- AgAsSSe (space group P2₁/m): DFT (PBEsol) ΔH_f -0.1 eV per atom